Ge(100)-(2×1), with one OH and one H on each dimer, and every OH on the same side of the row, etch step (*Ge)2(*GeH)Ge(OH) + HBr(g) → (*Ge)2GeBr(OH) + *GeH2 (HBr breaking the Ge-Ge dimer bond), at the Ge that starts bonded to O at 1.80, Ge at 2.44, Ge at 2.45 and Ge at 2.51 Å, whose 2.51 Å bond breaks, 1.28 nm² cell by r2SCAN+rVV10 (remark: this method missed its lab check on barriers; a higher saddle may lie on the way; a proton is already shared or passed in the adsorbed state) -> activation barrier (from the adsorbed state) 1.61 eV
CH3CCH on Ir(100) by r2SCAN+rVV10//rev-vdW-DF2 (remark: the same calculation in rev-vdW-DF2 missed its lab check on binding energies) -> harmonic free energy of adsorption at 10 Pa (200 °C) -2.69 eV, harmonic free energy of adsorption at 10 Pa (300 °C) -2.42 eV, harmonic free energy of adsorption at 10 Pa (400 °C) -2.15 eV
W (space group Pm-3n, #223), Zn_W, the lowest of the inequivalent sites by RPBE on r2SCAN geometries (remark: not checked against measurements) -> solution energy (against bulk Zn) 1.12 eV
an O vacancy holding one H in amorphous In-Ga-Sn-Zn oxide (In:Ga:Sn:Zn = 2:1:1:2) by HSE06 (remark: a learned potential made the glass; not checked against measurements; the RPA puts such levels lower in energy; some of its traps are shallow in r2SCAN, and may ionise in a larger cell; at some sites another trap is over 1 eV lower) -> standard deviation over sites of the transition level (+1/-1) 0.29 eV, standard deviation over sites of the transition level (+1/-1, after any downhill hop at each charge) 0.32 eV
dmap elimination, SiI3OCH(CH2N(CH3)2)(CH3)* → dmap* + SiI3*, on Ni/Si-terminated NiSi(010) (b < a < c axis convention), dmap: 1-dimethylamino-2-propoxide by r2SCAN+rVV10//rev-vdW-DF2 (remark: the same calculation in rev-vdW-DF2 missed its lab check; the surface itself rearranges; the path may rise further; it probably has a faster way to split; only an estimate, as no saddle converged) -> activation barrier from the adsorbed reactant 0.30 eV
a shorted capacitor of wurtzite GaN (0001) between SrO-ended SrNbO3(001) electrodes, 8 cation planes thick, cubic perovskite SrNbO3 strained to fit the film, abrupt single-domain model by r2SCAN+rVV10 (remark: not checked against measurements) -> mean out-of-plane polar cation-anion offset in the bulk 0.64 Å
the first transition state in the aqueous cleavage of the Si-C bond of SiF3-CH2Si(OH)3 (a cluster model of SiC or SiCO) by HF2⁻, 3 further explicit waters, etchant at 1 mol/L, associative path; at this point: Si-F forms and H transfer by B3LYP-D4/C-PCM -> Si-C distance (bond to the leaving group) 1.833 Å, magnitude of the imaginary frequency 189 cm-1, Si-F distance (forming bond) 2.246 Å, angle between the forming bond and the bond to the leaving group 86 degrees
the reaction Al(CH3)3* → Al(CH3)2* + CH3* on Al-terminated Al3Ti(110) precovered with 3.6 N(CH3)2 per nm², 1.4 nm² cell by rev-vdW-DF2 (remark: this method puts whole depositions too far uphill; an adsorbed state may be short-lived; it may split as it lands; the layer rearranges into a higher form than its reference, and a lower one may exist) -> reaction energy (each species adsorbed separately) -0.13 eV